First-principles data

DFT-r2SCAN predicts that monoclinic La₈FePd₂ (#12) has an average Bader charge of La of 0.59 e, an average Bader charge of Fe of -1.52 e and an average Bader charge of Pd of -1.62 e. r2SCAN+rVV10 predicts that monoclinic (O₂)RhF₅ (#12) has an average Bader charge of Rh of 2.20 e, an average Bader charge of O of 0.16 e and an average Bader charge of F of -0.50 e. DFT-r2SCAN predicts that monoclinic PtAuSbO₆ (#15) has an average Bader charge of Pt of 1.68 e, an average Bader charge of Au of 1.31 e, an average Bader charge of Sb of 2.99 e and an average Bader charge of O of -1.00 e. DFT-r2SCAN gives trigonal Sc₇Hf₂ (#162) an average Bader charge of Sc of 0.61 e and an average Bader charge of Hf of -1.83 e. r2SCAN+rVV10 predicts that monoclinic C₁₂H₁₆ClN (#4) has an average Bader charge of C of 0.01 e and an average Bader charge of H of 0.10 e. DFT-r2SCAN predicts that Co3CrS4 (Cm) has an average Bader charge of Co of 0.73 e, an average Bader charge of Cr of 1.09 e and an average Bader charge of S of -0.82 e. r2SCAN+U gives monoclinic TiO (C2/m) an average Bader charge of Ti of 1.42 e and an average Bader charge of O of -1.42 e. r2SCAN+rVV10 gives triclinic C₁₅H₁₀Br₂O (#2) an average Bader charge of H of 0.13 e.